First-principles data

r2SCAN+rVV10 run on free-standing (110) film of 8 cation layers cut from zinc blende (F-43m) ZnO, Miller indices referred to a 4.5 × 4.5 × 4.5 Å cell, clean surface (remark: not checked against measurements) finished: surface stress along the cell's 3.21 Å edge (positive if tensile) = -1.48 N/m, surface stress perpendicular to the cell's 3.21 Å edge (positive if tensile) = -0.09 N/m, magnitude of the shear surface stress along the cell's 3.21 Å edge = 0.00 N/m